DFT results

| crystal | space group | system | theory | result |
|---|---|---|---|---|
| (112̄0) trigonal SnCdSb₂ surface | P3m1, trigonal | 4.6 Å thick | optB88-vdW | E_surf 0.35 J m⁻² |
| hexagonal AgCo | P6₃/mmc, hexagonal | - | LDA | magnetization M 0.86 Bohr magnetons per atom |
| (001) monoclinic HfLa₂BaO₆ surface | P2₁/c, monoclinic | 8.7 Å thick | PBEsol | calculated direct band gap 3.041 eV |
| (112̄0) rhombohedral SiC₃ surface | R3m, rhombohedral | 5.6 Å thick | PBE+rVV10L | calculated bandgap energy 0.46 eV |